DFT results

Ba2YO4 (I4/mmm) by hybrid DFT (HSE06) => enthalpy of formation -2.61 eV/atom
Mn2Fe4AlIn5 (I4/mmm) by MACE-MPA-0 (machine-learned potential) => enthalpy of formation 0.19 eV/atom
W2TaVC4 (R-3m) by MACE-MPA-0 (machine-learned potential) => enthalpy of formation -0.19 eV/atom
Zr3ScCd4 (I4mm) by hybrid DFT (HSE06) => enthalpy of formation -0.18 eV/atom